Calculated properties

| Compound | Space group | Case | Theory | Remark | mh* (harmonic average over directions) [m_0] | observed |
|---|---|---|---|---|---|---|
| ZnWO4 | P2/c | +1% biaxial strain in the (001) plane, other dimensions held | PBEsol | - | 2.109 | - |
| Pb2TiSnO6 | I4mm | - | revPBE | - | 0.784 | - |
| zinc-blende GaAs | F-43m | -1% biaxial strain in the (001) plane | PBE | doubtful: the gap is so narrow that the bands may be inverted | 0.038 | unstrained GaAs (zincblende, F-43m): hole mass 0.45 m_e |
| NaBiHf2O6 | I-42m | - | PBEsol | doubtful | 1.458 | - |
| LaYAl2O6 | I-42m | -3% uniaxial strain along [001] | PBEsol | doubtful | 2.090 | - |
| LaBiAl2O6 | I-42m | - | PBE | doubtful | 1.316 | - |
| MgZnTe2 | P3m1 | - | PBE | - | 0.288 | - |
| TiHf2SiO8 | Pm | - | r2SCAN | - | 1.858 | - |
| K5NaS3 | P-62m | - | LDA | doubtful | 0.684 | - |
| SrMgTi2O6 | I4mm | - | PBEsol+U | doubtful | 1.422 | - |
| cubic cesium tin tribromide | - | - | LDA (VWN) | - | 0.066 | - |
| Ba3HfTi2O9 | P4/mmm | - | PBEsol+U | doubtful | 1.162 | - |